First-principles data

1. cubic ZrNF (zirconium nitride fluoride) [F-43m], [001] axis strained uniaxially by -1%: DFT-PBEsol E_strain 1.580 meV atom⁻¹, σ (uniaxial, tension positive) -4.042 GPa
2. tetragonal PdRuFe2 [P4/mmm]: DFT-PBE (remark: not the ground state) magnetic moment 1.2 Bohr magnetons per atom
3. trigonal SnWC2 [P3m1]: PET-OMat-S (machine-learned potential) min. optical phonon freq. at Γ (imag. as negative) 73.68 cm^-1
4. half-Heusler ZrNiSn [F-43m], +1% biaxial strain in the (001) plane: DFT-PBEsol E_strain 3.196 meV atom⁻¹, average in-plane stress (tensile positive) 2.773 GPa
5. LiAgCl2 [R-3m]: r2SCAN+rVV10 formation enthalpy -1.4 eV per atom
6. Ba2CaOsO6 [Fm-3m], +2.25% biaxial strain in the (111) plane, other dimensions held: DFT-PBEsol density of states N(E) averaged over approximately E_F ± 0.2 eV 0.504 states/eV per atom, spin polarisation near the Fermi level 72.26 %, largest local spin magnetic moment μ_spin 1.182 Bohr magnetons, E_strain 11.21 meV atom⁻¹, average in-plane stress (tensile positive) 5.542 GPa
7. trigonal S (sulfur) [P3121]: DFT-PBE elastic stiffness constant C33 92.62 GPa, elastic stiffness constant C44 0.80 GPa, Poisson's ratio ν_H in the Hill approximation 0.251 [experimental value: S (amorphous, glassy): Poisson's ratio 0.379 (273 K)]
8. Laves phase Bi2K: revPBE+D3(BJ) (remark: doubtful) density of states N(E) averaged over approximately E_F ± 0.2 eV 0.631 states/eV per atom
9. InSb3SeTe5 [Cm]: PBE+D3(BJ) density ρ 6.596 g/cm^3, mean distance to the closest neighbouring atom 2.842 angstrom, lattice constant a 15.10 angstrom, b lattice parameter 4.161 angstrom, lattice parameter c 9.641 angstrom, conventional unit-cell parameter β 95.69 deg
10. tetragonal Ni6CoMn [P4/mmm], [001] axis strained uniaxially by -0.5%: DFT-PBE lattice constant a 3.551 angstrom, lattice parameter c 7.079 angstrom, density ρ 8.668 g/cm^3, mean distance to the closest neighbouring atom 2.486 angstrom, shortest Mn–neighbor distance in the first coordination shell 2.511 angstrom, maximum first-shell Mn–neighbour separation r_max 2.536 angstrom
11. hexagonal SiGe [P-6m2], [11-20] axis strained uniaxially by -1.6%: DFT-PBE theoretical E_g 0.0 eV [experimental value: Si0.5Ge0.5 (alloy, amorphous): optical gap 1.45 eV (film, hydrogenated a-Si,Ge:H, about 50 at.% Ge, glow discharge, Tauc plot)]
12. monoclinic Li2CO3 (lithium carbonate) [C2/c]: r2SCAN+D3(BJ) (remark: doubtful) direction-averaged hole mass m_h (harmonic mean) 2.519 mₑ